Calculated properties

## a-SiO2 with a surface OH coverage of 4.1 per nm², reaction O-H* + MoO2Cl2 → O-MoO2Cl* + HCl at a full inhibitor layer of trimethoxy(phenyl)silane (bound by SiPh(OMe)3 + H* → SiC8H11O2* + CH4O; 2.1 per nm²), A = 1.45 nm², P = 10 Pa
transition-state theory on ωB97M-V//r2SCAN+rVV10 results
remark: not checked against measurements; one patch of a glass that a learned potential made; the slab has a lower form; with estimated vibrations
log₁₀ of the net reaction rate per surface site (s⁻¹) at 250 °C, side reactions ignored: 1.6
log₁₀ of the net reaction rate per surface site (s⁻¹) at 400 °C, side reactions ignored: 1.0
log₁₀ of the net reaction rate per surface site (s⁻¹) at 550 °C, side reactions ignored: 0.7

## SiMe4 adsorbed on bare amorphous InGaZnO4, coverage 0.86 per nm², intact
r2SCAN+rVV10 results
remark: not checked against measurements; one small patch, and a learned potential made the glass
E_ads (negative for stable adsorption): -0.85 eV